Computed values

gas-phase dissociation AlMe2(O2CH)⁺ → AlMe(O2CH) + CH3⁺ by ωB97M-V//ωB97X-D3(BJ) (remark: not checked against measurements) → dissociation energy at 0 K 4.44 eV
the gas-phase dissociation IrCp(CO)(OH2)⁻ (in loosely held pieces) → Ir(CO)(OH2)⁻ + Cp by ωB97M-V//ωB97X-D3(BJ) (remark: not checked against measurements) → dissociation energy at 0 K 3.45 eV
gas-phase cleavage of Ni(OH)2⁺ into Ni(OH) and OH with charge retention on OH by ωB97M-V//ωB97X-D3(BJ) (remark: not checked against measurements) → dissociation energy at 0 K 6.75 eV
gas-phase dissociation InBr3(NHMe2)⁺ (in loosely held pieces) → InBr3 + HNMe2⁺ by ωB97M-V//ωB97X-D3(BJ) (remark: not checked against measurements) → dissociation energy at 0 K 0.53 eV
gas-phase cleavage of InCl(OH)2⁺ into InCl(OH) and OH with charge retention on OH by ωB97M-V//ωB97X-D3(BJ) (remark: not checked against measurements) → dissociation energy at 0 K 6.04 eV
H loss from GeHBr3⁺ to give GeBr3⁺ in the gas phase by ωB97M-V//ωB97X-D3(BJ) (remark: not checked against measurements) → dissociation energy at 0 K 1.06 eV
gas-phase dissociation Hf(CH2Ph)Cl3⁻ (rearranged) → HfCl3⁻ + CH2Ph by ωB97M-V//ωB97X-D3(BJ) (remark: not checked against measurements) → dissociation energy at 0 K 2.74 eV
gas-phase dissociation InMe(dmp)⁻ → InMe⁻ + dmp, dmp: 3-dimethylaminopropyl by ωB97M-V//ωB97X-D3(BJ) (remark: not checked against measurements) → dissociation energy at 0 K 2.30 eV
the gas-phase dissociation Hf(OH)2⁺ → Hf(OH)⁺ + OH by ωB97M-V//ωB97X-D3(BJ) (remark: not checked against measurements; spin-contaminated) → dissociation energy at 0 K 5.37 eV
gas-phase dissociation BEtCl2⁻ → BEtCl + Cl⁻ by ωB97M-V//ωB97X-D3(BJ) (remark: not checked against measurements; the ion is at best metastable) → dissociation energy at 0 K 1.69 eV
H loss from TaHCl⁺ to give TaCl⁺ in the gas phase by ωB97M-V//ωB97X-D3(BJ) (remark: not checked against measurements) → dissociation energy at 0 K 2.94 eV
dissociation of Bi(OH)⁻ into Bi⁻ and OH in the gas phase by ωB97M-V//ωB97X-D3(BJ) (remark: not checked against measurements) → dissociation energy at 0 K 2.81 eV
Ru⁻ formation from gas-phase RuO⁻ by oxygen atom loss by ωB97M-V//ωB97X-D3(BJ) (remark: not checked against measurements; an atom's spin-orbit lowering may be too small) → dissociation energy at 0 K 5.03 eV
Br⁺ elimination from BHBr⁺ in vacuum to yield BH by ωB97M-V//ωB97X-D3(BJ) (remark: not checked against measurements) → dissociation energy at 0 K 7.88 eV
the gas-phase dissociation AlH2(NMe3)⁺ → AlH(NMe3) + H⁺ by ωB97M-V//ωB97X-D3(BJ) (remark: not checked against measurements) → dissociation energy at 0 K 10.76 eV
gas-phase dissociation ZnMePh⁺ → ZnMe⁺ + Ph by ωB97M-V//ωB97X-D3(BJ) (remark: not checked against measurements) → dissociation energy at 0 K 2.22 eV
gas-phase fragmentation of the RuF2Cl⁻ anion to RuF2⁻ and atomic chlorine by ωB97M-V//ωB97X-D3(BJ) (remark: not checked against measurements) → dissociation energy at 0 K 3.60 eV
gas-phase dissociation SiCl3(acac)⁻ → SiCl2(acac)⁻ (rearranged) + Cl, acac: acetylacetonato by ωB97M-V//ωB97X-D3(BJ) (remark: not checked against measurements) → dissociation energy at 0 K 3.35 eV
loss of neutral OH from LaI2(OH)⁻ to form LaI2⁻ in the gas phase by ωB97M-V//ωB97X-D3(BJ) (remark: not checked against measurements) → dissociation energy at 0 K 5.26 eV
the gas-phase dissociation HfCl3(NH2)⁺ → HfCl2(NH2)⁺ + Cl by ωB97M-V//ωB97X-D3(BJ) (remark: not checked against measurements) → dissociation energy at 0 K 2.52 eV
the gas-phase dissociation HfCl⁺ → Hf + Cl⁺ by ωB97M-V//ωB97X-D3(BJ) (remark: not checked against measurements; includes a large, rough spin-orbit shift; spin-contaminated; an atom's spin-orbit lowering may be too small) → dissociation energy at 0 K 11.08 eV
the gas-phase dissociation Fe(O2CH)⁺ → Fe + O2CH⁺ (rearranged) by ωB97M-V//ωB97X-D3(BJ) (remark: not checked against measurements) → dissociation energy at 0 K 3.77 eV
F loss from COF2⁺ to give FCO⁺ in the gas phase by ωB97M-V//ωB97X-D3(BJ) (remark: not checked against measurements) → dissociation energy at 0 K 1.75 eV
the gas-phase dissociation SiClI⁺ → SiCl + I⁺ by ωB97M-V//ωB97X-D3(BJ) (remark: not checked against measurements) → dissociation energy at 0 K 4.12 eV
gas-phase fragmentation of the GaH2F⁻ anion to GaH2⁻ and atomic fluorine by ωB97M-V//ωB97X-D3(BJ) (remark: not checked against measurements) → dissociation energy at 0 K 4.92 eV
gas-phase reaction Mo(N2)⁺ → Mo + N2⁺ by ωB97M-V//ωB97X-D3(BJ) (remark: not checked against measurements; unsure, as CCSD(T) disagrees) → dissociation energy at 0 K 9.66 eV
F loss from RuF(OH)⁺ to give Ru(OH)⁺ in the gas phase by ωB97M-V//ωB97X-D3(BJ) (remark: not checked against measurements; a ground state's spin is unsure) → dissociation energy at 0 K 3.26 eV
F⁻ + IrFCl2 dissociation channel of isolated IrF2Cl2⁻ by ωB97M-V//ωB97X-D3(BJ) (remark: not checked against measurements) → dissociation energy at 0 K 4.56 eV
gas-phase dissociation HfCpBr3⁺ → HfBr3⁺ + Cp by ωB97M-V//ωB97X-D3(BJ) (remark: not checked against measurements) → dissociation energy at 0 K 2.97 eV
I⁻ + SnClI dissociation channel of isolated SnClI2⁻ by ωB97M-V//ωB97X-D3(BJ) (remark: not checked against measurements) → dissociation energy at 0 K 1.87 eV
gas-phase dissociation ZrCp(NMe2)2⁻ → Zr(NMe2)2⁻ + Cp by ωB97M-V//ωB97X-D3(BJ) (remark: not checked against measurements; a ground state's spin is unsure; more diffuse functions might bind the anion more; the ion is at best metastable) → dissociation energy at 0 K 4.14 eV
the gas-phase dissociation SiMe2(NC4H8)⁻ → SiMe2⁻ + NC4H8, ligand: pyrrolidino by ωB97M-V//ωB97X-D3(BJ) (remark: not checked against measurements) → dissociation energy at 0 K 3.35 eV